DFT results

With r2SCAN meta-GGA, we obtain for AgSi3Sr2 in Fmmm, No. 69 an atomic volume of 23.9 Å3/atom.
With r2SCAN+rVV10, we obtain for PtO2 in R-3m a number of electrons in occupied 5d states per Pt atom of 7.6, a DOS-weighted average of E − E_VBM over occupied Pt 5d states of -3.83 eV, a number of electrons in occupied 2p states per O atom of 4.8 and a DOS-weighted average of E − E_VBM over occupied O 2p states of -4.33 eV.
With r2SCAN meta-GGA, we obtain for AuPt6Zn in P4/mmm, No. 123 a ρλ figure of merit along the worst transport axis of 8.15 ×10⁻¹⁶ Ω m².
Calculations on Cs4ErHo3Se8 in R-3m, No. 166 with r2SCAN+rVV10 yield an atomic volume of 31.4 Å3/atom.